Computed values

Crystal, Functional, Remark, Mean Born effective charge of hafnium [e], Mean Born effective charge of niobium [e], Mean Born effective charge of oxygen [e], Mean Born effective charge of silicon [e], Mean Born effective charge of yttrium [e]
glassy Hf0.36Si0.26Nb0.23Y0.15O2.04, r²SCAN+rVV10, a learned potential made the glass, 4.92, 5.45, -2.24, 3.56, 3.99